{"compound": "near-interface oxygen vacancy in a-ZrO2/a-Al2O3", "system": "0.3 Å into the amorphous Al2O3 from interface 2, at a site bonded to 1 Al + 2 Zr", "method": "TASK", "remark": "one site in one model; the defect moves or rebonds away from this site; not converged with the cell's size; a lower structure may be missing; the same calculation in HSE06 missed its lab check", "E_t − E_v (+2/0), a-ZrO2 [eV]": 4.45}